Computed values

Compound & Symmetry & Case & Theory & Density of states within about 0.4 eV of the Fermi level [states/eV per atom] \\
\hline
Sc₄ZnC₂Bi & P6̄m2 & hafnium dopant on a scandium site (site 2 of 2), substitution level 1/16 & DFT-PBEsol & 0.602 \\
ZrPdTe₄ & P3̄m1 & - & DFT (LDA) & 0.472 \\